Calculated properties

r2SCAN meta-GGA gives substitutional Si on the O site in 2H-barium nickel trioxide (1 in 18) a mean dopant-site bond length (CN = 2) of 1.575 Å and a change in cell volume per atom of 5.161 %.